Calculated properties

[DFT (r2SCAN)] LiAgMnTe2 (space group P-42m): atomic volume = 26.9 Å³ per atom